Computed values

## tetragonal CaWSe4 (space group I4_1/a)
DFT-r2SCAN results
bulk modulus: 33 GPa

## tetragonal MgCu4P2 (space group P4_2/mnm), -1.6% biaxial strain in the (001) plane
DFT-PBEsol results
theoretical band gap: 0.00 eV

## tetragonal Tl2ZrBr5I (space group I4mm)
DFT-PBEsol results
mean electronic relative permittivity: 4.883
long-wavelength refractive index (mean over directions): 2.210

## monoclinic Rb2LaBiTe2S2 (space group P2/m)
PET-OMAD-S (machine-learned potential) results
bulk modulus: 28 GPa

## rhombohedral Al4P3As (space group R3m), -1.5% biaxial strain in the (0001) plane
DFT-r2SCAN results
strain normal to the (0001) plane: 0.769 %

## cubic LuCo4Ga (space group F-43m)
DFT-PBEsol results
remark: without LO-TO splitting
highest zone-center phonon: 345 cm⁻¹

## tetragonal Sc2PdAu (space group P4/mmm)
PET-OMAD-S (machine-learned potential) results
bulk modulus: 111 GPa

## rhombohedral RbNaBr2 (space group R-3m)
DFT-r2SCAN results
formation energy: -1.96 eV per atom

## polar orthorhombic HfO2 (space group Pca2_1), -1.5% uniaxial strain along [001]
GW (G0W0 from r2SCAN) results
theoretical band gap: 6.25 eV
expt.: HfO2 (phase not stated): band gap 6.0 eV (gate oxide)

## Ca2ZnO2Br2 (space group C2/m)
DFT-HSE06 results
electron effective mass: 0.36 electron masses

## tetragonal NaK2I3 (space group I4/mmm)
DFT-r2SCAN results
formation energy: -1.73 eV per atom

## NbMoSeTe3 (space group P3m1), -1.5% biaxial strain in the (0001) plane
optB86b-vdW results
remark: doubtful: a missing or small moment may come from starting with too little spin, or none
magnetic moment: 0.00 μB per atom

## Pd4Ag4AlGa (space group Cmmm)
DFT-HSE06 results
formation energy: -0.54 eV per atom

## monoclinic Hg2Ge2P3As (space group C2)
DFT-PBEsol results
remark: without LO-TO splitting
highest zone-center phonon: 366 cm⁻¹

## monoclinic Sc2H2O2SeS (space group Pm)
SevenNet-0 (machine-learned potential) results
remark: without LO-TO splitting
highest zone-center phonon: 3355 cm⁻¹

## Sc4MoWN8 (space group F222)
r2SCAN+SOC results
volume: 12.9 Å³ per atom

## LiGdPtGe2 (space group I-4m2)
DFT-PBEsol results
volume: 17.5 Å³ per atom

## tetragonal Sr3BaS4 (space group P4/mmm)
DFT-PBEsol results
elastic constant C13: 18.28 GPa
elastic constant C33: 116.8 GPa
elastic constant C44: 23.31 GPa
Poisson's ratio (Hill average): 0.244
longitudinal speed of sound in a polycrystal: 4.878 km/s
transverse speed of sound in a polycrystal: 2.838 km/s

## rhombohedral LiFeTi2O6 (space group R3)
DFT-HSE06 results
remark: not the ground state
theoretical band gap: 3.67 eV

## B19 VPt, +4.5% uniaxial strain along [001], other dimensions held
v2-sregTM results
density of states within about 0.2 eV of the Fermi level: 1.104 states/eV per atom
mean Fermi velocity: 2.983 10⁵ m/s

## monoclinic TlCdFCl2 (space group P2_1/m)
rVV10 results
remark: without LO-TO splitting
highest zone-center phonon: 338 cm⁻¹

## tetragonal Ta2Ti2GeSi (space group P4mm)
PET-OMat-S (machine-learned potential) results
remark: without LO-TO splitting
highest zone-center phonon: 396 cm⁻¹

## orthorhombic In2GaPAs2 (space group Imm2)
DFT-PBEsol results
shear modulus (Hill average): 32.71 GPa
Young's modulus (Hill average): 83.64 GPa
Poisson's ratio (Hill average): 0.279
Vickers hardness (empirical estimate): 4.939 GPa
longitudinal speed of sound in a polycrystal: 4.501 km/s
transverse speed of sound in a polycrystal: 2.494 km/s

## tetragonal ScInN2 (space group I4_1/amd), -0.75% biaxial strain in the (001) plane
MN15 results
theoretical smallest direct gap: 4.360 eV

## tetragonal MgGa2SiN4 (space group I-42m), at 3 GPa
DFT-HSE06 results
theoretical band gap: 4.32 eV

## orthorhombic AuAg (space group Pmmn)
r2SCAN+D3(BJ) results
density of states within about 0.2 eV of the Fermi level: 0.307 states/eV per atom

## In2AlGaSbAs3 (space group Cm)
DFT-r2SCAN results
volume: 27.1 Å³ per atom

## AlZrCN (space group R3m)
OFR2 results
density of states within about 0.2 eV of the Fermi level: 0.040 states/eV per atom

## Ta3NbW4 (space group P4/mmm)
optB88-vdW results
remark: doubtful: it includes the strain energy of another functional's geometry
formation energy: -0.08 eV per atom

## zinc blende AlP, +3.6% uniaxial strain along [111]
GFN1-xTB (tight binding) results
energy relative to the unstrained cell: 9.923 meV/atom
uniaxial stress, positive in tension: 4.077 GPa

## InSn (space group Pm-3m)
DFT-HSE06 results
remark: doubtful: the k-mesh, or the interpolation on it, may be too coarse
density of states within about 0.2 eV of the Fermi level: 0.432 states/eV per atom

## 3R-MoTe2 (space group R3m), at 1.5 GPa
r2SCAN+rVV10 results
change in volume: -3.790 %